Simulation summary

## 2H-MoTe2 (P63/mmc) with Os on 4.17% of the Mo sites (5.4×10²⁰ cm⁻³), bulk layered crystal, periodic array of neutral dopants, at the undoped r2SCAN+rVV10 lattice, site symmetry mm2, no spin-orbit coupling
r2SCAN on r2SCAN+rVV10 geometries results
remark: not checked against measurements
calculated mean energy of the in-gap impurity band above the valence band maximum: 0.37 eV
calculated low-energy edge of the impurity band in the forbidden gap, measured from the VB top: 0.26 eV
calculated energy above the VBM of the top of the impurity band in the bandgap: 0.44 eV
electron filling of the in-gap dopant band: 100 %
in-gap IB weight on Os: 16 %
total projected weight of the in-gap impurity states on Os's neighbors: 8 %

## InP (F-43m) at a substitutional Cl doping level of 6.1×10²⁰ cm⁻³ (P-site dopant fraction x = 3.12%), periodic array of neutral dopants, at the undoped r2SCAN+rVV10 lattice, site symmetry m, no spin-orbit coupling
r2SCAN results
remark: not checked against measurements; the host is distorted throughout the cell
calculated mean energy of the in-gap impurity band above the valence band maximum: 0.21 eV
calculated low-energy edge of the impurity band in the forbidden gap, measured from the VB top: 0.14 eV
calculated energy above the VBM of the top of the impurity band in the bandgap: 0.25 eV
electron filling of the in-gap dopant band: 100 %
in-gap IB weight on Cl: 9 %
total projected weight of the in-gap impurity states on Cl's neighbors: 34 %

## GaSb (F-43m) with C on 3.12% of the Ga sites (5.5×10²⁰ cm⁻³), periodic array of neutral dopants, at the undoped r2SCAN+rVV10 lattice, no spin-orbit coupling
r2SCAN results
remark: not checked against measurements; its carriers are neither clearly free nor bound
calculated mean energy of the in-gap impurity band above the valence band maximum: 0.42 eV
calculated low-energy edge of the impurity band in the forbidden gap, measured from the VB top: 0.00 eV
calculated energy above the VBM of the top of the impurity band in the bandgap: 0.60 eV
electron filling of the in-gap dopant band: 50 %
in-gap IB weight on C: 12 %
total projected weight of the in-gap impurity states on C's neighbors: 35 %

## Mg-doped 3C-SiC (F-43m, 7.6×10²⁰ cm⁻³, 1.56% of C sites substituted), periodic array of neutral dopants, at the undoped r2SCAN lattice, site symmetry 3m, no spin-orbit coupling
TASK on r2SCAN geometries results
remark: not checked against measurements; another form is close in energy, and other methods may prefer it
calculated mean energy of the in-gap impurity band above the valence band maximum: 1.43 eV
calculated low-energy edge of the impurity band in the forbidden gap, measured from the VB top: 1.17 eV
calculated energy above the VBM of the top of the impurity band in the bandgap: 1.64 eV
electron filling of the in-gap dopant band: 100 %
in-gap IB weight on Mg: 4 %
total projected weight of the in-gap impurity states on Mg's neighbors: 40 %